Computed values

| Formula | Space group | Case | Method | Remark | Result |
|---|---|---|---|---|---|
| PdSe2O5(100) surface | C2/c | Se-terminated, with 2 O beneath, from the bulk band edges | HSE06 | - | CBM depth below vacuum 3.60 eV |
| Rb3Pr3P4S16 | P-1 | S self-interstitial (S_i), at the allowed chemical potentials that minimize its formation energy | r2SCAN+rVV10 with HSE06 band edges | - | defect formation energy at the valence band maximum (q = +2) -0.17 eV; defect formation energy at the valence band maximum (q = +1) 0.14 eV; defect formation energy at the valence band maximum (q = 0) 0.85 eV; defect formation energy at the valence band maximum (q = -2) 6.59 eV |
| YAl7N8 | Cm | Al on Y's site, in the growth that favours it most | r2SCAN with HSE06 band edges | Its formation energy is below zero at every Fermi level, so either the crystal takes up this defect in bulk, or a competing phase that would limit it isn't listed | defect formation enthalpy with the Fermi energy at midgap -2.54 eV |
| Bi2O2(TeO3) | Aem2 | Sn incorporated on the Bi sublattice (SnBi), direct coordinates 0.38 0.25 0.48, Wyckoff symbol 4c | r2SCAN+rVV10 with HSE06 band edges | - | transition level ε(+/-) measured from the VBM 2.17 eV; transition level ε(+/-) measured down from the CBM 0.97 eV |
| V0.5Nb1.5O5 | C2/c | random alloy | r2SCAN | - | average volume per atom 11.6 A^3/atom |
| Mg2InSbN4(110) surface | Pmn21 | InN-terminated, with MgN beneath | r2SCAN | - | surface energy per unit area 1.42 J/m^2 |
| huntite-type YAB | - | N incorporated on the O sublattice (NO), crystallographic site 9e, x/a = 0.41, y/b = 0, z/c = 0.5 | DD-RSH-CAM | - | transition level ε(0/-) measured from the VBM 4.33 eV; transition level ε(0/-) measured down from the CBM 5.31 eV |
| ScInSe2 | R3m | vacancy on the In sublattice (VIn), at the allowed chemical potentials that minimize its formation energy | r2SCAN+rVV10 with HSE06 band edges | - | defect formation enthalpy with the Fermi energy at midgap -0.20 eV |
| InGa2PaCl8 | P2/m | - | r2SCAN+rVV10 | - | monolayer thickness t (top to bottom atomic plane) 3.07 Å; bulk interlayer spacing 5.22 Å; shortest interlayer contact distance d_min 3.41 Å |
| AgGaSeS | I212121 | (110) surface, ending in Se over AgGa, from the bulk band edges | HSE06 | - | ionization energy 6.29 eV |
| zinc nitride(100) surface | Ia-3 | terminated by half a layer of Zn, with half a layer of N, half a layer of N, half a layer of N, half a layer of Zn and 2 Zn beneath, from the bulk band edges | r2SCAN | - | ionization energy 4.17 eV |
| Cu2CdSnSe0.417S3.583 | I-42m | random mixed crystal | HSE06 | - | calculated band gap Eg 1.04 eV |
| Ba2Mn3Sb2O2 | I4/mmm | dilute Al impurity | r2SCAN | it replaces Mn; with a chemical potential of -0.07 eV for the replaced atom | heat of solution with respect to the pure elemental solute -1.11 eV |
| beta-RbSmMo2O8 | - | vacancy on the Rb sublattice (VRb) | r2SCAN with HSE06 band edges | further charges may be stable; 4f levels left out | transition level ε(0/-) measured from the VBM 1.26 eV; transition level ε(0/-) measured down from the CBM 3.85 eV |
| RbAuO | I4/mmm | (001) surface, ending in RbAuO over RbAuO, from the bulk band edges | HSE06 | - | CBM depth below vacuum 1.89 eV |
| potassium dodecafluoro-closo-dodecaborate(010) surface | C2/c | terminated by 2 F, with half a layer of K and 2 F beneath, from the bulk band edges | r2SCAN | - | CBM depth below vacuum 3.19 eV |